| formula | symmetry | system | theory | remark | result |
|---|---|---|---|---|---|
| monoclinic Bi3TeSe3(010) surface | P21/m, No. 11 | t_film = 10.1 Å | GGA-PBEsol | - | average DOS within approximately ±0.2 eV of the Fermi level 0.242 states/eV per atom |
| orthorhombic YbVO3(001) surface | Pnma, No. 62 | t_film = 10.3 Å | HSE06 | - | average DOS within approximately ±0.2 eV of the Fermi level 0.241 states/eV per atom |
| tetragonal YNbSi | I4/mmm, No. 139 | - | r2SCAN+SOC | - | average DOS within approximately ±0.2 eV of the Fermi level 1.025 states/eV per atom |
| β-Po(10-10) surface | - | t_film = 12.4 Å | r²SCAN | - | average DOS within approximately ±0.2 eV of the Fermi level 0.247 states/eV per atom |
| Ti3Fe4Ga | P4/mmm | (110) surface, 8.2 Å film | GGA-PBEsol | - | average DOS within approximately ±0.2 eV of the Fermi level 0.959 states/eV per atom; spin polarisation in the vicinity of the Fermi level -49.34 %; max. atomic spin moment ms 1.595 μB |
| tetragonal Sc2ZrPd(110) surface | P4/mmm, No. 123 | t_film = 4.6 Å | r2SCAN+SOC | - | average DOS within approximately ±0.2 eV of the Fermi level 1.196 states/eV per atom |
| orthorhombic RhCoCuAl3 | Amm2, No. 38 | - | LDA | - | average DOS within approximately ±0.2 eV of the Fermi level 0.510 states/eV per atom |
| monoclinic YPt2In(010) surface | P21/m, No. 11 | t_film = 4.4 Å | GGA-PBEsol | doubtful | average DOS within approximately ±0.2 eV of the Fermi level 0.427 states/eV per atom |
| bct Sn(101) surface | I4/mmm, No. 139 | t_film = 7.7 Å | HSE06 | doubtful | average DOS within approximately ±0.2 eV of the Fermi level 0.438 states/eV per atom |
| tetragonal SrPtCuAs2(100) surface | P4/nmm, No. 129 | t_film = 6.5 Å | N12 | - | average DOS within approximately ±0.2 eV of the Fermi level 0.632 states/eV per atom |
| Ag3CuIn | Pnma | (100) surface, 3.5 Å film | HSE06 | - | average DOS within approximately ±0.2 eV of the Fermi level 0.294 states/eV per atom |
| Ti4FeNi | - | slab cut parallel to the (110) plane, ca. 8 Å thick, outermost iron exchanged for chromium | r²SCAN | - | average DOS within approximately ±0.2 eV of the Fermi level 1.076 states/eV per atom |
| rhombohedral ScRh4Ga3(10-10) surface | R-3m, No. 166 | t_film = 3.7 Å | r²SCAN | doubtful | average DOS within approximately ±0.2 eV of the Fermi level 0.665 states/eV per atom |
| tetragonal Sc4SiTe3(100) surface | I4/mmm, No. 139 | t_film = 8.5 Å | r²SCAN | - | average DOS within approximately ±0.2 eV of the Fermi level 0.491 states/eV per atom |
| tetragonal HfTaC2(100) surface | P4/nmm, No. 129 | t_film = 9.6 Å | r2SCAN+SOC | - | average DOS within approximately ±0.2 eV of the Fermi level 0.342 states/eV per atom |
| orthorhombic Nb6Mo5Rh(001) surface | Immm, No. 71 | t_film = 20.3 Å | HSE12 | - | average DOS within approximately ±0.2 eV of the Fermi level 0.498 states/eV per atom |
| hexagonal ScAuGa(11-20) surface | P63/mmc, No. 194 | t_film = 8.8 Å | r2SCAN+SOC | - | average DOS within approximately ±0.2 eV of the Fermi level 0.555 states/eV per atom |
| rhombohedral Mg3TiRh4(11-20) surface | R-3m, No. 166 | t_film = 8.7 Å | r²SCAN | - | average DOS within approximately ±0.2 eV of the Fermi level 0.496 states/eV per atom |
| Mg2Rh | - | slab cut parallel to the (110) plane, ca. 11 Å thick, outermost magnesium exchanged for indium | r²SCAN | - | average DOS within approximately ±0.2 eV of the Fermi level 0.476 states/eV per atom |
| triclinic Ba2Sr2Ca3 | P-1, No. 2 | - | GGA-PBEsol | - | average DOS within approximately ±0.2 eV of the Fermi level 1.224 states/eV per atom; Voigt–Reuss–Hill shear modulus 6.74 GPa; Young's modulus (Voigt–Reuss–Hill average) 17.23 GPa; νH 0.278; longitudinal wave velocity of the polycrystalline aggregate 2.786 km/s; shear sound speed (polycrystalline) 1.545 km/s |
| tetragonal YFeIrSi2 | I-4m2, No. 119 | - | N12 | - | average DOS within approximately ±0.2 eV of the Fermi level 0.438 states/eV per atom |
| rhombohedral Ti3W4 | R-3m, No. 166 | - | r²SCAN | - | average DOS within approximately ±0.2 eV of the Fermi level 0.971 states/eV per atom |
| tetragonal ordered Mg0.8Zn0.2Cu | P4/mmm, No. 123 | - | GGA-PBEsol | - | average DOS within approximately ±0.2 eV of the Fermi level 0.273 states/eV per atom |
| trigonal NiCu2(0001) surface | P-3m1, No. 164 | t_film = 6.1 Å | r2SCAN+rVV10 | - | average DOS within approximately ±0.2 eV of the Fermi level 0.607 states/eV per atom |